At the HSE06 hybrid DFT level, Ge2Bi2S5 (space group No. 8) shows a calculated band gap of 1.01 eV.
At the GFN1-xTB (tight binding) level, ordered GaAs0.75P0.25 (space group No. 215) shows a bulk modulus of 60 GPa.
According to PET-OMAD-S (machine-learned potential), Ti5ZnCd2 (space group No. 139) has a cell volume per atom of 16.6 A^3/atom.
According to DFT (PBEsol), CuBSSe (space group No. 9) (+1.6% biaxial strain in the (100) plane, other dimensions held) has an energy at which optical absorption first reaches 10 per micrometre of 2.572 eV, a reflectance at 589 nm of 32.48 %, a real part of the complex refractive index at 589 nm of 3.650, an extinction coefficient κ (λ = 589 nm) of 0.042, a real part of the complex refractive index at 193 nm of 2.616 and an extinction coefficient κ (λ = 193 nm) of 1.857.
At the HSE12 level, BaCaAl4O8 (space group No. 6) (-0.75% biaxial strain in the (100) plane) shows an energy at which optical absorption first reaches 10 per micrometre of 7.462 eV, a reflectance at 589 nm of 7.082 %, a real part of the complex refractive index at 589 nm of 1.725, an extinction coefficient κ (λ = 589 nm) of 0.000, a real part of the complex refractive index at 193 nm of 1.934 and an extinction coefficient κ (λ = 193 nm) of 0.000.
At the HSE06 hybrid DFT level, orthorhombic LaTaO4 (+1.5% shear strain between [001] and [100]) shows a ⟨d_NN⟩ of 2.020 Å, a minimum distance from O to its nearest neighbors of 1.901 Å and a longest O–neighbour distance in the first coordination sphere of 2.081 Å.
According to AM05, CuCoSnSe4 (space group No. 74) has a N(E) within ~0.4 eV of E_F of 0.392 states/eV per atom.
According to MS2, HfTi2Se6 (space group No. 12) (remark: doubtful: the gap is so narrow that the bands may be crossed or inverted) has a calculated band gap of 0.11 eV.
According to PET-OMat-S (machine-learned potential), FeRh2Al3 (space group P4/mmm) (+5.4% shear strain between [100] and [001]) has an elastic strain energy of 13.57 meV atom⁻¹ and a shear stress of 6.235 GPa.
At the HSE06+D3 level, Ga4Al4Se7S (space group No. 156) (+1.5% biaxial strain in the (0001) plane) shows a strain along the (0001) plane normal of -0.739 %.
According to DFT (PBEsol), Ag2SbScSe4 (space group No. 40) has a formation energy from the elements of -0.44 eV/atom.
According to vdW-DF-cx, HfW3N4 (space group No. 12) has a formation energy from the elements of -0.92 eV/atom.